First-principles data

According to DFT (r2SCAN), CuI (space group F-43m) (in tension along [111], other stresses relaxed) has a lateral strain in the [11̄0] direction at 1% elongation of -0.3 %, a lateral strain in the [11̄0] direction at 2.5% elongation of -0.7 %, a lateral strain in the [11̄0] direction at 5% elongation of -1.3 %, a lateral strain in the [11̄0] direction at 7.5% elongation of -1.9 %, a lateral strain in the [11̄0] direction at 10% elongation of -2.4 % and a lateral strain in the [11̄0] direction at 12.5% elongation of -2.8 %.

According to RPBE, intergranular diffusion of Ru in fcc Rh along the (321)[1̄11] symmetric tilt CSL boundary (Σ7) (remark: the same calculation in r2SCAN missed its lab check; may depend on the cell's width; not relaxed in its magnetic state) has an activation energy in the easiest direction minus the bulk value of -1.89 eV and an effective boundary activation energy with segregation, Qgb + E_seg, minus the bulk activation energy (lowest-Q direction) of -1.93 eV.

At the PBEsol on r2SCAN geometries level, Cr diffusing by the vacancy mechanism in ScAl (space group Pm3̄m, cubic) (occupying the Al lattice site, associated with a missing Al atom) shows a Cr magnetic moment in the lowest-energy configuration of 1.91 Bohr magnetons.

At the DFT (r2SCAN) level, an O atom (neighbours Zn at 1.87 Å (which has 4 O), Zn at 1.97 Å (4 O), Zn at 2.03 Å (4 O), In at 2.23 Å (5 O); 3.72 Å from the defect) at an O vacancy (charge +2; the missing O was bonded to 1 In and 3 Zn; nearest metals Zn at 2.0 Å, Zn at 2.0 Å, In at 2.4 Å, Zn at 2.5 Å and Zn at 2.9 Å) in amorphous In-Ga-Zn oxide (In:Ga:Zn = 1:3:6) (remark: such values missed their lab check; a learned potential made the glass) shows a NQCC C_Q for ¹⁷O of 2.24 MHz and an EFG asymmetry parameter η of 0.81.

According to HSE06 ΔSCF on r2SCAN geometries, a vacancy on the C sublattice neighboring a Ge dopant on a Si site in 4H-SiC (space group P6₃mc, hexagonal) (4H polytype, charge 0, on the C site with 4 Si at 1.89 Å and the Si site with 4 C at 1.89 to 1.90 Å, atom: Si with 3 C at 1.87 to 1.99 Å, 1.9 Å from the defect) (remark: such values missed their lab check; the frozen core may make Si's shifts 10 to 20% too large) has a Si 2p binding energy shift with respect to the corresponding site in the pristine bulk of -0.41 eV and a Si 2p BE shift referenced to the mean over Si sites in the pristine host of -0.39 eV.

At the r2SCAN+rVV10 level, polar orthorhombic (Pca21) Hf0.5Zr0.5O2 with Mg on 6.25% of the cation sites and compensating vacancies on 3.12% of the O sites ((111) film at +2% biaxial strain, one quasi-random Hf15Zr15Mg2O62 cell, uniform polarization reversal through the tetragonal structure) (remark: not checked against measurements; the tetragonal structure is distorted) shows an energy barrier to polarisation reversal, ΔEb of 19.3 meV per formula unit, an energy of the polarization-reversed state with respect to the starting state, for a fixed dopant arrangement of -2.0 meV per formula unit, a spontaneous polarization Ps (half the switched charge along c) of 41.2 μC cm⁻² and an out-of-plane component of the spontaneous polarization (Ps) of 23.4 μC cm⁻².

At the DFT (r2SCAN) level, BAs (F-43m) with Se on 1.56% of the As sites (5.7×10²⁰ cm⁻³) (periodic array of neutral dopants, at the undoped r2SCAN lattice, no spin-orbit coupling) (remark: not checked against measurements) shows a doping-induced valence band edge shift (aligned at the host cores) of -0.036 eV, a band-unfolding weight of the VBM state of 99 %, a proportion of the VBM wavefunction residing on Se of 0.6 %, a dopant-induced CB edge shift (host-core reference) of -0.061 eV, a Bloch character retained by the conduction band edge of 97 % and a Se share of the CB edge of 3.0 %.

At the ωB97M-V//ωB97X-D3(BJ) level, gaseous Mo(EtCp)(CO)2 (name: dicarbonyl(ethylcyclopentadienyl)molybdenum) shows an adiabatic electron affinity Eea of 1.45 eV.

At the DD-RSH-CAM level, Cd on As's site in monoclinic As2Se3 (space group P21/c) (on the 4e site with 3 Se neighbours at a mean 2.42 Å) (remark: a charge may not be stable; this method missed its lab check) shows a highest stable charge state of 3 e.

According to r2SCAN+rVV10, the band of the Al-N stretch of N bonded to Al and two C (mixed with the symmetric N-C stretch of CH3 bonded to N; one mode per cell) at the reacting site after the step SiMe3(NMe2) → SiMe3* + NMe2* on bare AlN(101̄0) (A_cell = 0.9 nm²) (remark: the product may have lower forms) has a ⟨d⟩ of the stretching bonds of 1.829 Å, a Cartesian force constant of the bonded pair projected onto the bond axis of 15.1 eV/Å² and a weight of the assigned motion in the band of 55 %.

At the harmonic transition-state theory on optB88-vdW//rev-vdW-DF2 level, the surface step Al(CH₃)₂* + CuCl* → Al(CH₃)₂Cl* + Cu* on the Al/Cu-terminated (001) surface of η2-CuAl, indexed with b < c < a (remark: the same calculation in rev-vdW-DF2 missed its lab check on barriers) shows a log10 of the site-normalized forward rate constant in s⁻¹ at unit coverages, 200 °C of 9.6, a log10 of the site-normalized forward rate constant in s⁻¹ at unit coverages, 300 °C of 10.2, a log10 of the site-normalized forward rate constant in s⁻¹ at unit coverages, 400 °C of 10.6 and a log10 of the reverse reaction rate per site in s⁻¹ at unit coverages and 300 °C of 10.4.

According to r2SCAN+rVV10, the reaction O-H* + Si(OMe)4 + MeNH2 → O-Si(OMe)3* + MeOH + MeNH2 (first ligand exchange) on α-cristobalite SiO₂(101) with a single-silanol density of 4.9 nm⁻² (lateral cell size 1.63 nm²) (remark: not checked against measurements) has an E_coads of both molecules prior to reaction, negative for binding of -1.90 eV, a net energy change from isolated reactants to isolated products of -0.74 eV, an overall reaction energy at the most favourable site found (isolated reactants → isolated products) of -0.86 eV, a pre-desorption reaction energy E_rxn (vs. separated reactants) of -2.28 eV and an energy of desorption of both gaseous products of 1.54 eV.